DFT results

Formula, Space group, Functional, Remark, Formation energy from the elements [eV per atom]
In3ScN4, P3m1, r²SCAN, -, -0.5
CuBiNb2O6, #25, MACE-MPA-0 (machine-learned potential), -, -1.8
NbHfSTe3, #156, vdW-DF-cx, -, -0.8
Sn4SSeTe2, Pm, rev-vdW-DF2, -, -0.4
Li6CuCl8, #225, MACE-MPA-0 (machine-learned potential), -, -1.6
ThSbTe, #129, r²SCAN, -, -1.2
Ba2Ni3As2P2, #72, PBE, -, -0.7
Ti2W3, #12, AM05, -, -0.1
Pd2Ni2GeSi3, Pm, r²SCAN, doubtful: it includes the strain energy of another functional's geometry, -0.4
IrNi3Si4, #6, PET-OMat-S (machine-learned potential), -, -0.5
ZrSi3C2Ge2, #156, r²SCAN, -, 0.1
Pb3Zr2O7, #139, SevenNet-l3i5 (machine-learned potential), -, -2.1